Zr$_2$Ti$_3$V$_3$N$_4$ (Pm, #6), $\mathrm{S_{N}}$ (next to 2 Ti and 4 V), 1/8 substitution by hybrid DFT (HSE06) => electronic density of states near the Fermi level (within about 0.4 eV) 0.409 states/eV per atom
Sr$_2$TiTaO$_6$ (Fm$\bar{3}$m, #225), neutral $\mathrm{Vac_{Sr}}$, pure-element reservoirs, 30-atom supercell by SevenNet-0 (machine-learned potential) => formation enthalpy 2.4 eV